compound & space group & case & functional & remark & surface energy σ [J/m^2] \\
\hline
rhombohedral Ti$_4$C$_3$Bi(11$\bar{2}$0) & R$\bar{3}$m & 4.7 Å film & mBEEF & doubtful: it includes the strain energy of another functional's geometry & 2.40 \\